DFT results

tetragonal YMn₂Ga₄ intermetallic (I4/mmm, tetragonal), (101) slab, film thickness 12.1 Å by r²SCAN → density of states within about 0.2 eV of the Fermi level 0.501 states/eV per atom, spin polarisation near the Fermi level -31.91 %, largest spin moment on one atom 4.221 μB
tetragonal hafnium niobium vanadium carbide (HfNb₂VC₄) (I4/mmm, tetragonal), (100) slab, film thickness 11.1 Å by r2SCAN+SOC → density of states within about 0.2 eV of the Fermi level 0.424 states/eV per atom
tetragonal Rh₅Ni₄ intermetallic (I4/mmm, tetragonal), (001) slab, film thickness 5.5 Å by PBEsol → density of states within about 0.2 eV of the Fermi level 1.957 states/eV per atom, spin polarisation near the Fermi level -2.67 %, largest spin moment on one atom 0.392 μB
auricupride (AuCu₃) by r2SCAN+SOC → density of states within about 0.2 eV of the Fermi level 0.257 states/eV per atom, mean Fermi velocity 8.534 10⁵ m/s
Co3PtNi2, (100) film, about 11 Å thick (on the ordered crystal's own axes) by BEEF-vdW → density of states within about 0.2 eV of the Fermi level 1.150 states/eV per atom, spin polarisation near the Fermi level -71.05 %, largest spin moment on one atom 1.882 μB
tetragonal Co₈Au intermetallic (I4/mmm, tetragonal) by HSE06 → density of states within about 0.2 eV of the Fermi level 0.324 states/eV per atom, spin polarisation near the Fermi level -41.64 %, largest spin moment on one atom 2.013 μB
orthorhombic Ag₄Cu intermetallic (Cmcm, orthorhombic) by HSEsol → density of states within about 0.2 eV of the Fermi level 0.221 states/eV per atom
rhombohedral In₅N₃P₂ (R3m, rhombohedral) by HSE06 → density of states within about 0.2 eV of the Fermi level 0.061 states/eV per atom
monoclinic scandium tantalum niobium carbide (Sc₃TaNb₂C₆) (C2/m, monoclinic), (010) slab, film thickness 14.3 Å by HSE06 → density of states within about 0.2 eV of the Fermi level 0.174 states/eV per atom
hafnium silicide (Hf₃Si₂), (101) surface slab, roughly 8 Å in thickness, outermost Hf sites occupied by Ta by r²SCAN → density of states within about 0.2 eV of the Fermi level 0.648 states/eV per atom
monoclinic titanium selenide (Ti₂Se₃) (P2₁/m, monoclinic) by HSE06 → density of states within about 0.2 eV of the Fermi level 0.075 states/eV per atom
monoclinic Ba₂Pt₂In intermetallic (C2/c, monoclinic), (010) slab, film thickness 6.2 Å by r²SCAN → density of states within about 0.2 eV of the Fermi level 0.607 states/eV per atom
BaPdInSn₂ intermetallic, (100) surface slab, ~10 Å thick, indexed on the ordered crystal's axes, outermost In replaced by Cd by optPBE-vdW (remark: doubtful) → density of states within about 0.2 eV of the Fermi level 0.457 states/eV per atom
rhombohedral manganese disulfide (R3̄m, rhombohedral), two-dimensional crystal, 1L by rVV10 → density of states within about 0.2 eV of the Fermi level 0.284 states/eV per atom, spin polarisation near the Fermi level -32.10 %, largest spin moment on one atom 2.848 μB, magnetocrystalline anisotropy (positive for an easy axis) -0.016 meV/atom, magnetocrystalline anisotropy per area of the film (positive for an easy axis) -0.081 mJ/m², orbital moment of the most magnetic element 0.001 μB
tetragonal Nb₆WPd intermetallic (I4/mmm, tetragonal), (100) slab, film thickness 4.6 Å by r²SCAN → density of states within about 0.2 eV of the Fermi level 1.256 states/eV per atom
WRh3 (Pm-3m), (311) surface, 10.4 Å film by vdW-DF3-opt2 → density of states within about 0.2 eV of the Fermi level 0.865 states/eV per atom
cubic La₆CSb₂(111) surface (Fm3̄m, cubic), film thickness 11.5 Å by PBEsol → density of states within about 0.2 eV of the Fermi level 1.240 states/eV per atom
Hf₃RhCu₂ intermetallic, (110) surface slab, ~9 Å slab cut parallel to {110} of the cubic parent structure, with Au occupying the outermost Cu sites by r²SCAN → density of states within about 0.2 eV of the Fermi level 0.814 states/eV per atom
Fe2CoPdNi2, (100) film, about 11 Å thick (on the ordered crystal's own axes), with Mn for the outermost Ni by HSE06 → density of states within about 0.2 eV of the Fermi level 0.287 states/eV per atom, spin polarisation near the Fermi level -17.56 %, largest spin moment on one atom 4.247 μB
tetragonal Ba₄CaZn intermetallic (P4/mmm, tetragonal), (101) slab, film thickness 8.0 Å by vdW-DF2 → density of states within about 0.2 eV of the Fermi level 1.989 states/eV per atom
orthorhombic NbW₂Mo₄ intermetallic (Fmmm, orthorhombic), (110) slab, film thickness 6.4 Å by LDA → density of states within about 0.2 eV of the Fermi level 0.989 states/eV per atom
orthorhombic Ti₃PN (Cmcm, orthorhombic) by HSE06 → density of states within about 0.2 eV of the Fermi level 0.320 states/eV per atom
HfZrCu3 (Cmcm) by r2SCAN+SOC → density of states within about 0.2 eV of the Fermi level 0.696 states/eV per atom
tetragonal V₂Pt₃Zn intermetallic (P4/mmm, tetragonal), (110) slab, film thickness 7.7 Å by PBEsol → density of states within about 0.2 eV of the Fermi level 1.028 states/eV per atom
BaSr2Mg2In2 (R-3m), (11-20) surface, 13.0 Å film by r²SCAN → density of states within about 0.2 eV of the Fermi level 0.698 states/eV per atom
orthorhombic Zr₃CAs(110) surface (Cmcm, orthorhombic), film thickness 10.0 Å by HSE06 → density of states within about 0.2 eV of the Fermi level 0.503 states/eV per atom
orthorhombic Mg₂ScSn₃ intermetallic (Cmmm, orthorhombic), (100) slab, film thickness 4.5 Å by r2SCAN+D3(BJ)-ATM (remark: doubtful) → density of states within about 0.2 eV of the Fermi level 0.770 states/eV per atom
tetragonal Mg₄Sc₃Ag intermetallic (P4/mmm, tetragonal), (110) slab, film thickness 4.9 Å by LDA → density of states within about 0.2 eV of the Fermi level 1.347 states/eV per atom
HfNi7As2 (I4/mmm), (100) surface, 3.7 Å film by LDA → density of states within about 0.2 eV of the Fermi level 0.449 states/eV per atom
orthorhombic Sr₂Au intermetallic (Pnnm, orthorhombic), (001) slab, film thickness 9.0 Å by optB88-vdW → density of states within about 0.2 eV of the Fermi level 0.727 states/eV per atom
nickel silicide (Ni₅Si), (010) surface slab, roughly 11 Å in thickness, outermost Ni sites occupied by Pt by r²SCAN → density of states within about 0.2 eV of the Fermi level 0.814 states/eV per atom, spin polarisation near the Fermi level -41.80 %, largest spin moment on one atom 0.565 μB
Pt7Ag6 (R-3m), (10-11) surface, 9.0 Å film by r²SCAN → density of states within about 0.2 eV of the Fermi level 0.531 states/eV per atom